Crystal  Method  Remark  ΔE for moving the solute from its most stable bulk Ru site to the segregation site (negative = downhill) [eV]
C diffusion along the Σ7 (21-30)[0001] symmetric tilt grain boundary in hcp Ru  DFT-PBEsol  the same calculation in r2SCAN missed its lab check  -1.30